MgHf2Pt2 (P4/mbm) was studied in DFT (r2SCAN), where its Bader volume averaged over Mg sites equals 7.5 Å³, its Bader volume averaged over Hf sites equals 14.6 Å³ and its Bader volume averaged over Pt sites equals 29.2 Å³.